Calculated properties

BeCN2 in I-4m2 / DD-r2SCANH / excess of the least direct gap over the band gap by DD-r2SCANH 0.51 eV
CsBiO$_2$ (cesium bismuth oxide) in C2/c, no. 15 / DD-r2SCANH with spin-orbit coupling / excess of the least direct gap over the band gap by DD-r2SCANH 0.01 eV